Simulation summary

RPBE on r²SCAN geometries gives one impact of a neutral 50 eV Ar atom on hydroxylated α-cristobalite SiO2(101) with 4.9 nm⁻² single (≡Si–OH) silanols (incident along the normal, aimed at a point 0.1 Å from the highest Si atom, on a line that passes 0.87 Å from O at the top and 1.68 Å from H 0.1 Å above the top, slab at 0 K, at the moment of the greatest force on the projectile) (remark: not checked against measurements; one trajectory, not a mean) a potential energy with respect to the substrate at rest and the projectile at infinite separation of 17.19 eV.
RPBE on r²SCAN geometries predicts that one impact of a neutral 50 eV Ar atom on Si0.5Ge0.5(100)-(2×1), with one Cl on each dimer atom (incident along the normal, aimed at a point 0.1 Å from the highest Si atom, on a line that passes 0.64 Å from Cl 1.9 Å above the top and 0.10 Å from Si at the top, slab at 0 K, at the moment of the greatest force on the projectile) (remark: not checked against measurements; one trajectory, not a mean) has a potential energy with respect to the substrate at rest and the projectile at infinite separation of 20.68 eV.
PBEsol on r²SCAN geometries gives one impact of a neutral 25 eV Ar atom on β-phase Si3N4(0001), clean and reconstructed (normal incidence, impact line 1.78 Å from a N atom 0.8 Å below the top and 0.46 Å from a Si atom 1.9 Å below the top, slab at 0 K, at peak force on the projectile) (remark: not checked against measurements; one trajectory, not a mean) a potential energy with respect to the substrate at rest and the projectile at infinite separation of 13.58 eV.
DFT-r2SCAN predicts that one impact of a neutral 15 eV Ar atom on Mo(110)(2×1)-O at half-monolayer coverage, threefold-hollow sites (incident along the normal, on a line that passes 0.97 Å from Mo 0.1 Å below the top and 1.70 Å from Mo at the top, slab at 0 K, at the moment of the greatest force on the projectile) (remark: not checked against measurements; one trajectory, not a mean) has a potential energy with respect to the substrate at rest and the projectile at infinite separation of 9.95 eV.
r²SCAN+rVV10 on r²SCAN geometries predicts that one impact of a neutral 50 eV Ar atom on Si(100)-(2×1), with one F on each dimer atom (incident at 75° from the normal, on a line that passes 1.24 Å from F 1.5 Å above the top and 0.74 Å from F 1.5 Å above the top, slab at 0 K, at the moment of the greatest force on the projectile) (remark: not checked against measurements; one trajectory, not a mean) has a potential energy with respect to the substrate at rest and the projectile at infinite separation of 5.91 eV.
r²SCAN+rVV10 on r²SCAN geometries gives one impact of a neutral 5 eV H atom on (100) face of MgO with no adsorbed species (incident along the normal, aimed at a point 0.1 Å from the highest Mg atom, on a line that passes 0.10 Å from Mg at the top and 0.09 Å from O 2.1 Å below the top, slab at 0 K, at the moment of the greatest force on the projectile) (remark: not checked against measurements; one trajectory, not a mean) a potential energy with respect to the substrate at rest and the projectile at infinite separation of 4.74 eV.